Computed values

Formula	Symmetry	Case	Theory	Remark	Result
ZrCp(NMe2)3 adsorbed on hydroxylated wurtzite ZnO(0001), with 5.6 bridging OH per nm²	-	intact molecule, surface coverage 0.92 nm^-2	rev-vdW-DF2//r²SCAN+rVV10	not checked against measurements; partly dissociated, with a bond stretched by over 18%; the slab has an unscreened polarization field; a bond of the surface opens	adsorption energy (negative if bound) -1.95 eV
amorphous SiO2 on amorphous InGaZnO4 (model 2)	-	O atom (bonded to 1 H at 0.97 Å, 1 Si at 1.69 Å and 1 In at 2.25 Å; bonded to the added H; 0.8 Å into the amorphous SiO2 from the interface) at N on O's site with added H (charge +5; spin moment 1 μB; 0.9 Å into the amorphous InGaZnO4 from the interface) in a stack	r²SCAN ΔSCF on HSE06 geometries	atoms' shifts narrowly missed their lab check; one small model of the interface; the mean of any spin-split line; includes a wider rearrangement of the stack; an unsure alignment; atoms move off their sites	core-level O 1s binding-energy shift (relative to the same atom without the defect) 3.31 eV
wurtzite-type BeO with zinc substituted on 25% of the cation sites	-	zero stress, one Be36Zn12O48 special quasirandom structure (SQS)	DFT (PBEsol)	not checked against measurements	longitudinal sound speed along c at open circuit 9.50 km/s
Hf	P63/mmc	Se on Hf's site at the I2 stacking fault on (0001)	r2SCAN meta-GGA	-	distance from Se to its nearest atom (on the site nearest the fault plane) 3.039 Å; distance from Se to its nearest atom (far from the fault) 3.113 Å; relaxation volume (far from the fault) -7.2 Å³
AlN(0001) with 3/4 ML of F (1 ML = one per top-layer Al atom)	-	Si atom (bonded to 3 C and Cl) of intact adsorbed SiMe3Cl, adsorbate coverage of 1.00 per nm²	r²SCAN on r²SCAN+rVV10 geometries	the slab has an unscreened polarization field; at best metastable, as a reacted form is lower; a bond of the surface opens	Bader charge of Si (ground state) 2.79 e; Bader charge of Si (with the core hole, counting its charge) 1.80 e; adsorbate's gain of Bader electrons with the core hole (which overstates the charge transfer) 0.16
single O atom inserted into amorphous Ti35Si22N43	-	averaged over structural models	r²SCAN on a learned potential's geometries	a learned potential made the glass; too high, as those sites weren't relaxed in DFT	median energy of its other sites above the most stable 2.23 eV
step MoF6* + SiCl3* → MoF5* + SiCl3F* on the Si-terminated (10-11) facet of hexagonal MoSi2	-	-	harmonic transition-state theory on r²SCAN+rVV10//rev-vdW-DF2	the same calculation in rev-vdW-DF2 missed its lab check on barriers; the surface itself rearranges; only an estimate, as no saddle converged; further bonds break past the saddle	log10 of the forward rate constant in s⁻¹ (200 °C, per site at unit coverages) 0.1; log10 of the forward rate constant in s⁻¹ (300 °C, per site at unit coverages) 2.2; log10 of the forward rate constant in s⁻¹ (400 °C, per site at unit coverages) 3.7; log10 of the backward rate constant in s⁻¹ (300 °C, per site at unit coverages) -3.0
BN	F-43m	C on N's site next to Si on B's site, charge +1, spin 1/2, about C3v symmetry, nucleus: C with 3 B at 1.56 to 1.57 Å and 1 Si at 1.74 Å, part of the defect and with the most spin	r²SCAN on HSE06 geometries	probably depends on the cell's size; in a test radical the isotropic part was over 25% off the all-electron value	isotropic ¹³C hyperfine coupling a 62.2 MHz; axial ¹³C hyperfine coupling b (A∥ = a + 2b) 20.3 MHz
clean Al(111)	-	ordered monolayer of the amine C6H7N (R-NH2 → RNH2*, R = phenyl)	rev-vdW-DF2	this kind of calculation missed its lab check; at one density or more, not every molecule is bonded to the surface	packing density with the lowest energy per molecule (out of 3.63, 4.15 and 4.84) 4.15 molecules/nm²
amorphous In-Zn oxide (In:Zn = 5:1)	-	O atom (neighbours In at 2.11 Å (which has 5 O), In at 2.14 Å (5 O), In at 2.20 Å (5 O); 3.22 Å from the defect) at an O vacancy (charge +2; the missing O was bonded to 3 In; nearest metals In at 2.3 Å, In at 2.5 Å, In at 3.0 Å, In at 3.6 Å and In at 3.7 Å), 1 eV broadening, energy scale calibrated to ZnO's measured peak	r²SCAN with a full core hole	not checked against measurements; a learned potential made the glass; includes a lasting rearrangement of the glass	peak cross-section of the O K-edge absorption (1st of 5 peaks) 0.85 Mb; peak cross-section of the O K-edge absorption (2nd of 5 peaks) 0.75 Mb; peak cross-section of the O K-edge absorption (3rd of 5 peaks) 0.78 Mb; peak cross-section of the O K-edge absorption (4th of 5 peaks) 0.70 Mb; peak cross-section of the O K-edge absorption (5th of 5 peaks) 0.63 Mb
TiCpCl3 adsorbed on Al-terminated γ-TiAl(110) precovered with 6.6 H per nm²	-	1.37 nm² cell	optB88-vdW//rev-vdW-DF2	the same calculation in rev-vdW-DF2 missed its lab check on clean surfaces; the layer rearranges into a lower form than its reference; it binds differently on the clean surface	change in adsorption energy from the clean surface (positive if weaker) -0.86 eV
SiO2 on (1-100) 4H-SiC	-	O atom (bonded to 2 Si at 1.65 Å with an angle of 116°; bonded to the added Si; 1.6 Å into the amorphous SiO2 from the interface) at Si on C's site (charge 0; 0.2 Å into the amorphous SiO2 from the interface) in a stack	PBEsol ΔSCF on HSE06 geometries	atoms' shifts narrowly missed their lab check; one small model of the interface	core-level O 1s binding-energy shift (relative to the mean line inside the amorphous SiO2 without the defect) -0.90 eV; initial-state part of the O 1s shift (relative to the mean line inside the amorphous SiO2 without the defect) 0.03 eV; final-state (screening) part of the O 1s shift (relative to the mean line inside the amorphous SiO2 without the defect) -0.93 eV
germanium (100) surface (2×1) whose dimers each carry one hydrogen atom and one SH group, with all the groups on the same side of the row	-	Hf atom (in C6H18HfN3; bonded to 3 N, and to S of the surface) of the adsorbed product of the step S-H* + Hf(NMe2)4 → S-Hf(NMe2)3* + HNMe2, adsorbate coverage of 0.78 per nm²	PBEsol ΔSCF on r²SCAN+rVV10 geometries	not checked against measurements; the product may have lower forms; less sure for a transition metal in a compound	core-level Hf 4f7/2 binding-energy shift (relative to Hf bonded to 4 N in gaseous Hf(NMe2)4) -0.02 eV
CoAl	Pm-3m	in biaxial tension in (111), equal strains in the plane, free along its normal	DFT (PBEsol)	-	mean in-plane true stress (at 24% biaxial strain) 34.7 GPa; mean in-plane true stress (at 26% biaxial strain) 33.9 GPa
zinc-blende CdTe	F-43m	Ge on Cd's site, net spin 1 μB at charge +1 and 0 μB at charge 0	r2SCAN meta-GGA	such values missed their lab check	emission width at 0 K (electron capture at charge +1) 0.14 eV; emission width at 0 K (hole capture at charge 0) 0.13 eV
clean InP(110)	-	reaction GaCl3(g) → GaCl2* + Cl* (dissociative adsorption; GaCl2 goes to the P atom and Cl to the In atom) at two bonded surface atoms (bare In and bare P), 1.47 nm² cell	r²SCAN+rVV10	-	Bader charge of the reacting P atom at the transition state -0.90 e; Bader charge of the reacting In atom at the transition state 1.11 e; Bader charge of the reacting Ga atom at the transition state 1.30 e; Bader charge of the reacting Cl atom at the transition state -0.64 e
first transition state in the aqueous oxidation of the Si-H bond of SiH(NH2)2-H (a cluster model of hydrogen-rich nitride or polysilazane) by HO2⁻	-	3 further explicit waters, etchant at 1 mol/L, multistep oxidation; at this point: Si-O forms and H transfer	B3LYP-D4/C-PCM	-	Si-H distance (bond to the leaving group) 1.493 Å; magnitude of the imaginary frequency 382 cm-1; Si-O distance (forming bond) 2.774 Å; angle between the forming bond and the bond to the leaving group 177 degrees
uncovered In0.5Ga0.5As (110) crystal face	-	etch step *Ga + *AsH2 + HBr(g) → *Ga-Br + AsH3(g) (HBr turning AsH2 into AsH3, with its Br going to Ga; once the site has reacted with 2 HBr), cell area 1.46 nm²	rev-vdW-DF2//r²SCAN+rVV10	not checked against measurements; the alloy is an ordered stand-in	reaction energy (from the separated reactants to the separated products) -0.23 eV; reaction energy (from the separated reactants to the adsorbed products, before desorption) -0.19 eV
clean Cu(100)	-	ordered monolayer of the alcohol C10H5F17O (R-OH → RO* + ½ H2, R = 1H,1H,2H,2H-perfluorodecyl), molecules packed at 2.63 per nm², 1 to a cell	BEEF-vdW on rev-vdW-DF2 geometries	this kind of calculation missed its lab check; such changes were mostly too negative	change in work function on coating -0.13 eV
bare TiN(100)	-	ordered monolayer of the phosphonic acid C7H9O3P (R-PO(OH)2 → RPO3H* + ½ H2, R = benzyl), 4.48 molecules per nm², 2 per cell	rev-vdW-DF2	this kind of calculation missed its lab check; such changes were mostly too negative	change in work function on coating 0.59 eV
bixbyite indium(III) oxide	-	F(O)-C(O) associate, charge 0, spin 1/2, about C1 symmetry, nucleus: C with 4 In at 2.11 to 2.33 Å, part of the defect and with the most spin	r²SCAN on HSE06 geometries	this charge is never the stable one	net spin on the atom (in its Voronoi cell) 0.673 electrons
Mo (molybdenum)	Im-3m	free-standing 1.18 nm thick (111) film, 13 atomic layers thick, top surface covered by an ordered fluorine overlayer at 5.8 atoms nm⁻²	RPBE on rescaled r²SCAN geometries	-	density of states at the Fermi level (per atom of the conductor) 0.694 states/(eV atom)
CH3CH2CH2* → CH3CHCH2* + H* on Co/Si-terminated CoSi2(110)	-	-	harmonic transition-state theory on r²SCAN+rVV10//rev-vdW-DF2	the same calculation in rev-vdW-DF2 missed its lab check on barriers	log10 of the forward rate constant in s⁻¹ (200 °C) 7.9; log10 of the forward rate constant in s⁻¹ (300 °C) 8.8; log10 of the forward rate constant in s⁻¹ (400 °C) 9.5; log10 of the backward rate constant in s⁻¹ (300 °C, per site at unit coverages) 6.7
β-Si3N4(0001) with 6.0 NH2 and 6.0 NH per nm²	-	band of the scissor of NH2 bonded to Si (one mode per cell) at the reacting site after the step N-HfCl3* + N2H4 → N-HfCl2(NHNH2)* + HCl (earlier: HfCl4 binds at N-H and loses Cl as HCl), 1.5 nm² cell	r²SCAN+rVV10	such values missed their lab check in r2SCAN+rVV10; the product may have lower forms	harmonic wavenumber 1575 cm-1; harmonic wavenumber with D in place of H 1183 cm-1
interstitial O near the SiO2/GaN interfaces on both polar faces	-	5.1 Å into the GaN from interface 2, the N face, (000-1), of GaN against SiO2, bonded to 4 Ga at charge +2, bonded to 3 Ga at charge -2	HSE06 hybrid DFT	one site in one model	net spin moment (charge state -2) 0.00 μB; length of the O atom's shortest bond, to Ga (charge state -2) 1.870 Å; intrinsic atomic orbital (IAO) charge of the O atom (charge state -2) -0.84 e
p(2×2)-O on Ir(111) at a quarter monolayer in fcc hollows	-	band of the bend of CH bonded to two C and Ir (mixed with the C-C stretch of CH bonded to two C and Ir; the 2nd highest in wavenumber of 6 such; one mode per cell) at the reacting site after the step RuCp2 → Ru(C5H5)* + C5H5*, 1.0 nm² surface cell	DFT (PBEsol)	not checked against measurements; the product may have lower forms	infrared intensity (per cell, field normal to the surface) 0.0 km/mol
GaSb (gallium antimonide)	F-43m	Zn on Ga's site at the Ga core of the 90° Shockley partial, Burgers vector 1/6⟨112⟩, line along ⟨110⟩, glide plane (111), core structure: glide set, with the double-period reconstruction, one defect per 17.3 Å of line	r2SCAN meta-GGA	this method missed its lab check in Si; includes the potential of a charged line, which depends on the cell	binding energy to the dislocation (positive if they attract, Fermi level 0.07 eV above the valence band) 0.04 eV; binding energy to the dislocation (positive if they attract, Fermi level 0.37 eV above the valence band) -0.05 eV
H/4H-SiC(0001) (1 ML, atop Si)	-	F atom (bonded to Si of the surface; accepting an H bond from F) of reacted F2 (split into F (on Si) and HF (with H from the slab, with no bond to the surface)), adsorbate coverage of 1.02 per nm²	PBEsol ΔSCF on r²SCAN+rVV10 geometries	not checked against measurements; other products may be lower	core-level F 1s binding-energy shift (relative to F bonded to F in gaseous F2) -5.51 eV
zircon-type hafnium orthosilicate	-	vanadium substitutional on Hf, spin-polarized, total moment 2 μB at charge state -1 and 3 μB at charge state -2	DD-r²SCAN	-	mass-weighted displacement ΔQ between the charge states (-1/-2) 2.41 amu^½ Å; largest displacement of an atom between the charge states (-1/-2) 0.27 Å
the reaction RhF3* → RhF2* + F* on Al/Rh-terminated RhAl(110) precovered with 3.0 Cl per nm²	-	1.01 nm² cell	r²SCAN+rVV10//rev-vdW-DF2	the same calculation in rev-vdW-DF2 missed its lab check on clean surfaces' barriers; the saddle has no imaginary mode on a rigid slab; the saddle is mainly another motion than the bond's breaking; further bonds break past the saddle	activation barrier from the adsorbed reactant 0.38 eV; reverse activation barrier from the separately adsorbed products 0.74 eV
Rh	Fm-3m	solute Ru on the (111) surface, unreconstructed, with the B step (close-packed, with a triangular microfacet), on the vicinal (332) surface with terraces 12.3 Å wide, one Ru per 8.0 Å of step, with Ru attached to the step as an adatom	DFT (PBEsol)	-	magnetic moment of Ru 0.7 μB
TiSi2 (titanium disilicide)	Cmcm	migration of the P interstitial, in its stable configuration P displaces Si and occupies its site, along [001], where diffusion is fastest, PH3 and H2 partial pressures of 1 bar each, dilute limit assumed, compound formation neglected	RPBE + harmonic transition-state theory on rescaled r²SCAN geometries and vibrations	not checked against measurements; the lowest interstitial has a host atom off its site, which may take a high barrier to reach; in the undisturbed crystal it would dissolve less, bind to vacancies more strongly and perhaps move faster; one saddle of the network is mostly a move of host atoms, with an assumed prefactor; a lower path may have been missed; reaching this path from the most stable site may cost more	log10 of the permeability in atoms/(m s) (100 °C) -45.6; log10 of the permeability in atoms/(m s) (400 °C) -15.3; log10 of the permeability in atoms/(m s) (800 °C) -1.0